Calculated properties

r²SCAN+rVV10 gives MoSi2(101) on top of CuInS2(101) a shortest distance across the interface of 2.17 angstrom and an interfacial dipole of 0.36 eV. DFT-r2SCAN predicts that the ScNi2/ZnO(000-1) interface has an areal energy density of the interface of -2.75 J/m^2.